First-principles data

compound	symmetry	case	method	remark	result
Al3Lu	Pm-3m, #221	O in an interstitial position paired with an Al vacancy, in a hole beside the vacant site	DFT (r2SCAN)	not checked against measurements	E_f − E_f,min for O sites, Al-rich limit bounded by zero native defect formation energy 1.81 eV; E_f − E_f,min for O sites, Lu-rich limit bounded by zero native defect formation energy 0.52 eV; formation energy above that of the most favorable O site, for chemical potentials at the middle of their allowed range 1.02 eV
platinum dialuminide	Fm-3m, #225	O in an interstitial position, with one platinum atom dislodged from its original site	DFT (r2SCAN)	not checked against measurements; a lower pair with a displaced host atom isn't counted	E_f − E_f,min for O sites, Pt-rich limit bounded by zero native defect formation energy 0.00 eV; E_f − E_f,min for O sites, Al-rich limit bounded by zero native defect formation energy 0.99 eV; formation energy above that of the most favorable O site, for chemical potentials at the middle of their allowed range 0.25 eV
Ni2Si	Pnma	interstitial O	RPBE	not checked against measurements	E_f − E_f,min for O sites, Ni-rich limit bounded by zero native defect formation energy 0.31 eV